When a 2D sheet of tetragonal CdTeMoO6 (No. 113) (1 layer) is calculated with PBEsol, the valence band maximum below the vacuum level is 7.9 eV.

When rhombohedral ordered Sn2SbBr0.75Cl0.25 (No. 166) is calculated with MACE-MPA-0 (machine-learned potential), the V/N is 32 Å^3/atom.